First-principles data

With rev-vdW-DF2, we obtain for SiI4* → SiI3* + I* on Si/Ti-terminated Ti5Si3(0001) (remark: this method missed its lab check; the program warned about an electronic state; an earlier saddle may be higher; it probably has a faster way to split; no saddle, and the path may rise further) an energy of the proposed path's top above the adsorbed reactant of 0.00 eV and an energy of the proposed path's top relative to the gas-phase reactant of -2.30 eV.

Calculations on the reaction Si-F + H2S → Si-SH + HF of one molecule with one Si-F bond in fluorosilicate glass (SiOF) with 7% F (modelled as Si36F8O68) (at one 1.58 Å bond picked for a low transition state and for a low product, with the attacked Si bonded to 1 F and 3 O, and the leaving F to 1 Si) with rev-vdW-DF2 on r2SCAN+rVV10 geometries (remark: not checked against measurements; the glass is a bond-switching model) yield an energy of the molecule beside the bond before it reacts (relative to the free gas and the empty glass) of -0.38 eV.

Calculations on Zn migration by the vacancy mechanism in OsAl (Pm-3m) (on Os's site, paired with a vacancy of Os) with optB86b-vdW on r2SCAN geometries (remark: not checked against measurements; an upper bound; activation energies built on it missed their lab check) yield a migration barrier (in all three dimensions) of 2.95 eV and a top of the highest hop in which the guest moves (above the lowest guest-vacancy pair) of 1.97 eV.

With r2SCAN+rVV10, we obtain for CHF3 on the bare GaN(10-10) surface (coverage 1.01 per nm², intact) a net Bader charge on the adsorbate of -0.03 e and a vacuum level shift on adsorption of -0.10 eV.

Calculations on the gas-phase abstraction Cu(iPr-amd) + O → Cu(CH3CH(CH3)NC(CH3)NC(CH3)CH3) + OH (iPr-amd: N,N'-diisopropylacetamidinate) with ωB97M-V//ωB97X-D3(BJ) (remark: this method missed its lab check on transition metals' reaction enthalpies) yield a reaction enthalpy at 298 K of -86.7 kJ/mol, a Gibbs energy of reaction at 100 °C and 1 bar of -96.5 kJ/mol, a Gibbs energy of reaction at 200 °C and 1 bar of -99.9 kJ/mol, a Gibbs energy of reaction at 300 °C and 1 bar of -103.4 kJ/mol and a Gibbs energy of reaction at 400 °C and 1 bar of -107.1 kJ/mol.

Calculations on amorphous TiSi with one added Li atom (relaxed from the largest voids, mean over sites) with r2SCAN meta-GGA (remark: a learned potential made the glass) yield a Bader charge of Li (at the easiest hop's saddle) of 0.80 e, a Bader volume of Li (at the easiest hop's saddle) of 2.9 Å³, a magnetic moment of Li (at the easiest hop's saddle) of 0 μB and a distance from Li to its nearest atom (at the easiest hop's saddle) of 2.26 Å.

With TASK, we obtain for an O vacancy decorated with 2 F atoms in the interfacial region of Al2O3 on cation-terminated In0.5Ga0.5As(001) (0.1 Å into the In0.5Ga0.5As from interface 1, the upper cation-terminated (001) face of In0.5Ga0.5As against Al2O3) (remark: one site in one model; one charge is only metastable; a nearby site is lower; a lower state of another sort isn't counted; the same calculation in HSE06 missed its lab check) a transition level above valence band of In0.5Ga0.5As (0/-2) of 0.94 eV.

With r2SCAN + Kubo-Greenwood on PBEsol geometries, we obtain for random substitution of cobalt by aluminum in cubic CoAl (Pm-3m) (11.8 per 100 lattice sites, or 24% of the Co sites, begun with parallel moments, atoms at rest, averaged over directions, two spin channels in parallel) (remark: spin mixing could raise it; functionals differ widely on it; this functional tends to overestimate metals' moments) a residual resistivity of 58.8 μΩ cm and a residual resistivity per defect concentration of 5.0 μΩ cm per % of sites.

With PBEsol on r2SCAN geometries, we obtain for an Ir(i) center in hexagonal Ti2AlC (P63/mmc) (remark: not checked against measurements) a solution energy (against bulk Ir) of -0.17 eV.

Calculations on Ir(hfac)(CO)2 adsorbed on Ir(211) precovered with 7.7 O per nm² (1.82 nm² cell, hfac: hexafluoroacetylacetonate) with rev-vdW-DF2 yield a shortest bond from adsorbate Ir to surface Ir of 2.69 Å, a shortest bond from adsorbate C to surface Ir of 2.15 Å, a longest Ir-C bond length within the adsorbate of 2.03 Å, a longest C-O bond length within the adsorbate of 1.27 Å, a Ir-O bond length within the adsorbate of 2.13 Å and a longest C-C bond length within the adsorbate of 1.55 Å.

Calculations on interstitial oxygen near the interface between amorphous Hf0.5Zr0.5O2 and the underlying amorphous SiO2 (4.0 Å into the amorphous Hf0.5Zr0.5O2 from interface 1, bonded to 3 Hf + 1 O at charge +2, bonded to 1 Hf + 1 Si at charge -2) with HISS (remark: one site in one model; includes a wider rearrangement of the stack; the defect moves or rebonds away from this site; not converged with the cell's size; the same calculation in HSE06 missed its lab check) yield an effective correlation energy U (charge +1) of -0.62 eV.

With HSE06 hybrid DFT, we obtain for near-interface N_O in an a-Al2O3/a-InGa3Zn2O8 stack (2.5 Å into the amorphous InGa3Zn2O8 from interface 1, at a site bonded to 2 Ga + 2 Zn) (remark: one site in one model) a net spin moment (charge state +5) of 0.00 μB, a length of the N atom's shortest bond, to O (charge state +5) of 1.213 Å and an intrinsic atomic orbital (IAO) charge of the N atom (charge state +5) of 0.27 e.

With rev-vdW-DF2, we obtain for Zr_Ni in δ-Ni2Si(100) (Ni-terminated, 3.8 Å below the surface) (axes b < a < c) (remark: a whole plane shifted sideways, so it may depend on the slab's size) a height of Zr above the clean surface's top atoms of -3.37 Å, a displacement of Zr from the lattice site of 0.41 Å, a distance from Zr to the nearest Si of 2.57 Å, a distance from Zr to the nearest Ni of 2.62 Å, a Bader charge of Zr of 1.34 e and a largest displacement of a host atom of 0.63 Å.

With r2SCAN+rVV10, we obtain for the band of the torsion of CH3 bonded to N (the 3rd highest in wavenumber of 3 such; one mode per cell) at the reacting site after the step SiMe2(NMe2)2 → SiMe2(NMe2)* + NMe2* on (-111)-oriented monoclinic HfO2 with a bare surface (1.3 nm² cell) (remark: the product may have lower forms; less sure, as it couples to atoms that were held) a share of the named motion in the band of 45 %.

With PBEsol ΔSCF on r2SCAN+rVV10 geometries, we obtain for a C atom (bonded to 2 H, O and C; one of 4 alike) of intact adsorbed Si(OEt)4 on clean (-111)-oriented monoclinic ZrO2 surface (coverage 0.75 per nm²) (remark: not checked against measurements) a core-level C 1s binding-energy shift (relative to C bonded to 2 H, O and C in gaseous Si(OEt)4) of -0.37 eV.

With rev-vdW-DF2, we obtain for atomic Cl adsorbed on Co/Si-terminated CoSi(100) precovered with 0.6 iPr-dad per nm² (1.56 nm² cell, iPr-dad: 1,4-diisopropyl-1,4-diazabutadiene) a shortest bond from adsorbate Cl to surface Co of 2.22 Å.